{"compound": "trigonal In2Al2AsP3", "space_group": "P3m1, No. 156", "method": "GFN1-xTB (tight binding)", "remark": "without LO-TO splitting", "highest phonon wavenumber at q = 0 (without LO–TO splitting) [cm⁻¹]": 392}
{"compound": "monoclinic Ba2Ca4SeS5", "space_group": "C2/m, No. 12", "method": "SOGGA", "mean atomic volume [A^3/atom]": 26.0}
{"compound": "Ca2SnS3", "space_group": "Immm", "method": "HSE06 hybrid DFT", "remark": "doubtful: the cell's symmetry or starting geometry may have kept it from a lower structure", "theoretical electronic band gap [eV]": 1.91}
{"compound": "trigonal In5GaSb6", "space_group": "P3m1, No. 156", "method": "r2SCAN meta-GGA", "theoretical electronic band gap [eV]": 0.00}
{"compound": "rhombohedral Cs3WO3F3", "space_group": "R3, No. 146", "method": "HSE06 hybrid DFT", "theoretical Eg^dir [eV]": 6.191}
{"compound": "rhombohedral SbInF6", "space_group": "R-3, No. 148", "method": "PET-OMat-S (machine-learned potential)", "shear modulus (VRH average) [GPa]": 13.39, "E_VRH [GPa]": 30.89, "elastic constant C11 [GPa]": 33.11, "elastic constant C12 [GPa]": -6.15, "elastic constant C13 [GPa]": 13.86, "elastic constant C33 [GPa]": 36.67}
{"compound": "monoclinic La6Sb3Se2S", "space_group": "C2/m, No. 12", "method": "DFT-LDA", "density of states within about 0.4 eV of the Fermi energy [states/eV per atom]": 0.491}
{"compound": "monoclinic MgCu2GeSeTe3", "space_group": "Cm, No. 8", "system": "on the lattice of MgCu2SiSeTe3", "method": "r²SCAN50", "theoretical Eg^dir [eV]": 3.281}